| Crystal | Symmetry | Method | Formation energy [eV per atom] |
|---|---|---|---|
| LaNi4B4 | P42/n | DFT-r2SCAN | -0.4 |
| KNiCoF6 | Cccm | r²SCAN+U | -2.4 |
| Rb3Fe2Cl8 | Amm2 | r²SCAN+U+rVV10 | -1.6 |
| orthorhombic ZnSnN2 | Pna21 | DFT-r2SCAN | -0.1 |